Computed values

Q: What does HSE06, with the vacuum from r²SCAN+rVV10 give for the (11-20) surface of rhombohedral ZnThPN (R-3m)?
A: The HSE06 ionization potential is 4.13 eV and the HSE06 electron affinity is 2.29 eV.

Task: estimate the HSE06, with the vacuum from r²SCAN+rVV10 result for the (100) surface of tetragonal AlBe2CuTe4 (I-4).
Answer: HSE06 ionization potential 5.33 eV and electron affinity χ of the lowest-energy surface calculated with HSE06 3.03 eV

Task: estimate the HSE06, with the vacuum from r²SCAN+rVV10 result for the (100) surface of tetragonal HgThAs2O8 (I-4).
Answer: HSE06 ionization potential 8.40 eV and HSE06 electron affinity 4.49 eV

Q: What does HSE06, with the vacuum from r²SCAN+rVV10 give for the (010) surface of orthorhombic VPbO3Br (Pca2_1)?
A: The HSE06 ionization potential is 7.48 eV and the electron affinity χ of the lowest-energy surface calculated with HSE06 is 5.23 eV.

Task: estimate the HSE06, with the vacuum from r²SCAN+rVV10 result for the (10-1) surface of monoclinic PbGeP2S6 (P2_1).
Answer: HSE06 ionization potential 6.26 eV and electron affinity χ of the lowest-energy surface calculated with HSE06 3.63 eV

Task: estimate the HSE06, with the vacuum from r²SCAN+rVV10 result for the (001) surface of monoclinic Cd2HgCl6 (C2/m) (against: Si).
Answer: HSE06 ionization potential 8.53 eV and HSE06 electron affinity 4.61 eV

Task: estimate the HSE06, with the vacuum from r²SCAN+rVV10 result for the (010) surface of orthorhombic AlCuSeS (Pmc2_1).
Answer: HSE06 ionization potential 5.72 eV and electron affinity χ of the lowest-energy surface calculated with HSE06 3.05 eV

Q: What does HSE06, with the vacuum from r²SCAN+rVV10 give for the (010) surface of monoclinic Cu2SiSe3 (Cc)?
A: The HSE06 ionization potential is 5.53 eV and the electron affinity χ of the lowest-energy surface calculated with HSE06 is 4.08 eV.

Q: What does HSE06, with the vacuum from r²SCAN give for the (010) surface of orthorhombic Hg2SrF6 (Immm)?
A: The HSE06 ionization potential is 8.50 eV and the HSE06 electron affinity is 4.63 eV.

Q: What does HSE06, with the vacuum from r²SCAN+rVV10 give for the (100) surface of HfO(TeO3) (P21/c)?
A: The HSE06 ionization potential is 6.36 eV and the HSE06 electron affinity is 1.44 eV.

Q: What does HSE06, with the vacuum from r²SCAN+rVV10 give for the (001) surface of triclinic NbSe2Br2 (P-1)?
A: The HSE06 ionization potential is 5.71 eV and the electron affinity χ of the lowest-energy surface calculated with HSE06 is 3.86 eV.

Task: estimate the HSE06, with the vacuum from r²SCAN+rVV10 result for the (0001) surface of trigonal InZnIO6 (P312).
Answer: HSE06 ionization potential 9.45 eV and HSE06 electron affinity 7.05 eV

Q: What does HSE06, with the vacuum from r²SCAN+rVV10 give for the (100) surface of orthorhombic germanium monoxide (GeO) (Pnma) (against: water)?
A: The HSE06 ionization potential is 5.17 eV and the HSE06 electron affinity is 3.25 eV.

Task: estimate the HSE06, with the vacuum from r²SCAN+rVV10 result for the (010) surface of orthorhombic TaCu3Te2Se2 (Cmm2).
Answer: HSE06 ionization potential 4.84 eV and HSE06 electron affinity 2.99 eV

Task: estimate the HSE06, with the vacuum from r²SCAN+rVV10 result for the (011) surface of monoclinic SnTl2Cl4F2 (C2/m) (against: GaAs).
Answer: HSE06 ionization potential 7.50 eV and HSE06 electron affinity 3.52 eV

Q: What does HSE06, with the vacuum from r²SCAN+rVV10 give for the (111) surface of orthorhombic Zn2CuTeI3 (Pmm2)?
A: The HSE06 ionization potential is 5.62 eV and the HSE06 electron affinity is 3.75 eV.